When the dilute limit of Al doping in Ti3W (Fm-3m, #225) is calculated with DFT (r2SCAN) (remark: it replaces W; with a chemical potential of -0.11 eV for the replaced atom), the heat of solution with respect to the pure elemental solute is -1.55 eV.
We ran r2SCAN+rVV10 on the (101) surface of BiIn2S4 (Imma) (ending in In over In and 4 S) and found that its work function is 5.2 eV.
We ran DFT (r2SCAN) on the (100) surface of TaW3 (Fm-3m) (ending in half a plane of W over TaW) and found that its work function is 3.7 eV.
We ran r2SCAN with HSE06 band edges on a missing oxygen atom in MgCdO2 (Cm, #8) (2a site at (0.31, 0, 0.46)) (remark: further charges may be stable) and found that its 300 K emission peak width (FWHM) for capture of a VBM hole by the 0 charge state is 0.46 eV.